Ta2ZrMoP4 in Pmm2 by DFT-PBEsol (remark: without LO-TO splitting) -> ω_max(Γ) 387 cm^-1